When Co₃Fe₈Ni in C2/m, #12 is calculated with GGA-PBEsol (remark: doubtful: the cell and its end members may not have kept one structure), the mixing enthalpy with respect to I4/mmm Fe₂Co and I4/mmm Fe₂Ni is 3.272 meV atom⁻¹.